DFT results

| crystal | system | method | remark | integrated s spin density within the atom's PAW sphere [electrons] | spin-up minus spin-down p occupancy of the atom's PAW sphere [electrons] | local d spin magnetization in the PAW sphere [electrons] |
|---|---|---|---|---|---|---|
| low-density a-InGaZnO₄ (ρ = 4.75 g/cm³) | Ga atom (neighbours O at 1.79, 1.85 and 1.93 Å; nearest metal Zn at 2.92 Å; 1.85 Å from the defect) with the most spin in its sphere at an O vacancy (charge +1; the missing O was bonded to 1 In and 2 Ga; nearest metals Ga at 1.9 Å, In at 2.2 Å, Ga at 2.6 Å, Zn at 3.2 Å and Zn at 3.3 Å) | LAK on r²SCAN geometries | a learned potential made the glass; this form is never the stable one in HSE06 | 0.059 | 0.068 | 0.012 |